Simulation summary

mBEEF run on Ti3AlB (Pm-3m) finished: formation energy = -0.40 eV per atom
DFT (PBEsol) run on ordered Hf0.5Zr0.5NbSi (I4mm) finished: formation energy = -0.77 eV per atom
DFT (PBEsol) run on TiRhAu (C2/c) finished: formation energy = -0.56 eV per atom
PBEsol+D3(BJ) run on NaLaOsH6 (F-43m) finished: formation energy = -0.54 eV per atom
r2SCAN+D4 run on ordered In0.5Ga0.25Al0.25P (Amm2) (remark: doubtful: it includes the strain energy of another functional's geometry) finished: formation energy = -0.48 eV per atom
DFT (r2SCAN) run on BaCaNi (P2_1/m) finished: formation energy = -0.01 eV per atom
hybrid DFT (HSE06) run on TiRhPtAu (Pmmm) finished: formation energy = -0.73 eV per atom
hybrid DFT (HSE06) run on Sc3Zr (P-6m2) finished: formation energy = 0.00 eV per atom
DFT (r2SCAN) run on Sr2AgAuO4 (C2/m) finished: formation energy = -1.70 eV per atom
SCAN run on HfAuAl (P6_3/mmc) (remark: doubtful: it includes the strain energy of another functional's geometry) finished: formation energy = -0.77 eV per atom
optB88-vdW run on Ge2BiGaTe5 (Cm) (remark: doubtful: it includes the strain energy of another functional's geometry) finished: formation energy = -0.10 eV per atom
DFT (r2SCAN) run on NaPtAgGe2 (I-4m2) finished: formation energy = -0.21 eV per atom
SCAN run on KCaP (P-62m) (remark: doubtful: it includes the strain energy of another functional's geometry) finished: formation energy = -0.63 eV per atom
DFT (r2SCAN) run on Ag2ZnO4 (I41/a) finished: formation energy = -0.44 eV per atom
optB88-vdW run on HfTa2N (P4/nmm) (remark: doubtful: it includes the strain energy of another functional's geometry) finished: formation energy = -0.93 eV per atom
DFT (LDA) run on Cd5HgSe4Te2 (P3m1) (remark: doubtful: it includes the strain energy of another functional's geometry) finished: formation energy = -0.40 eV per atom